With GGA-PBEsol, we obtain for In8P5Sb3 [Pm] (remark: without LO-TO splitting) a highest phonon wavenumber at q = 0 (without LO–TO splitting) of 318 cm-1.

Calculations on Cu<sub>5</sub>Ag<sub>3</sub> [Amm2] with EAM (force field) (remark: without LO-TO splitting) yield a highest phonon wavenumber at q = 0 (without LO–TO splitting) of 216 cm-1.

With HSE06 hybrid DFT, we obtain for Mo3Ir [Pm-3n] (remark: without LO-TO splitting) a highest phonon wavenumber at q = 0 (without LO–TO splitting) of 213 cm-1.

Calculations on TaWCSe<sub>2</sub> [P3m1] with rVV10 (remark: without LO-TO splitting) yield a highest phonon wavenumber at q = 0 (without LO–TO splitting) of 603 cm-1.

With r2SCAN+D3(BJ)-ATM, we obtain for Cs<sub>2</sub>PdF<sub>6</sub> [P-3m1] (under 20 GPa pressure) (remark: without LO-TO splitting) a highest phonon wavenumber at q = 0 (without LO–TO splitting) of 649 cm-1.

Calculations on TaPd<sub>2</sub> [Immm] (+3.6% equibiaxial strain in (001)) with optPBE-vdW (remark: without LO-TO splitting) yield a highest phonon wavenumber at q = 0 (without LO–TO splitting) of 198 cm-1.

Calculations on Na<sub>2</sub>CdSnO<sub>4</sub> [I-4] with MACE-MPA-0 (machine-learned potential) (remark: without LO-TO splitting) yield a highest phonon wavenumber at q = 0 (without LO–TO splitting) of 603 cm-1.

Calculations on Ta<sub>3</sub>In [P4/mmm] (+1.2% equibiaxial strain in (100)) with rev-vdW-DF2 (remark: without LO-TO splitting) yield a highest phonon wavenumber at q = 0 (without LO–TO splitting) of 176 cm-1.

With GGA-PBEsol, we obtain for LiInSe<sub>2</sub> [I4<sub>1</sub>/amd] (remark: without LO-TO splitting) a highest phonon wavenumber at q = 0 (without LO–TO splitting) of 210 cm-1.

Calculations on FrK4Br5 [Immm] (+3.6% uniaxial strain along [010]) with GGA-PBEsol (remark: without LO-TO splitting) yield a highest phonon wavenumber at q = 0 (without LO–TO splitting) of 140 cm-1.

Calculations on HfWGe2Si2 [P4mm] with GGA-PBEsol (remark: without LO-TO splitting) yield a highest phonon wavenumber at q = 0 (without LO–TO splitting) of 358 cm-1.

With GGA-PBEsol, we obtain for BeZn4SSe4 [R3m] (remark: without LO-TO splitting) a highest phonon wavenumber at q = 0 (without LO–TO splitting) of 526 cm-1.

Calculations on TaPtGe [P2<sub>1</sub>/m] with r2SCAN meta-GGA (remark: without LO-TO splitting) yield a highest phonon wavenumber at q = 0 (without LO–TO splitting) of 245 cm-1.

Calculations on ordered Cd<sub>0.2</sub>Zn<sub>0.8</sub>S<sub>0.8</sub>Se<sub>0.2</sub> [R3m] with GGA-PBEsol (remark: without LO-TO splitting) yield a highest phonon wavenumber at q = 0 (without LO–TO splitting) of 332 cm-1.

Calculations on SrIr<sub>3</sub>Ga<sub>2</sub> [P6/mmm] with rev-vdW-DF2 (remark: without LO-TO splitting) yield a highest phonon wavenumber at q = 0 (without LO–TO splitting) of 269 cm-1.

Calculations on CsRbSe [P4<sub>2</sub>/mmc] with GGA-PBEsol (remark: without LO-TO splitting) yield a highest phonon wavenumber at q = 0 (without LO–TO splitting) of 106 cm-1.